r²SCAN on r²SCAN+rVV10 geometries predicts that a free-standing (111) film of 5 cation layers cut from monoclinic (P21/c) ZrO2 (with 4 H2O taken up on each face per 49 Å² cell) (remark: not checked against measurements; sensitive to the arrangement of H) has a magnitude of the difference between its faces' vacuum levels of 0.00 eV.